With HSE06 on r2SCAN geometries, we obtain for an In atom (bonded to 5 O; 3.82 Å from the defect) at interstitial H (charge +1; as a hydroxyl; nearest metals Zn at 2.3 Å, Zn at 2.3 Å, Zn at 2.5 Å, In at 2.6 Å and Ga at 2.9 Å) in InGaZnO4 in the amorphous state (remark: such values missed their lab check, which had only other elements; a learned potential made the glass) a ¹¹⁵In nuclear quadrupole coupling constant (C_Q) of -198 MHz.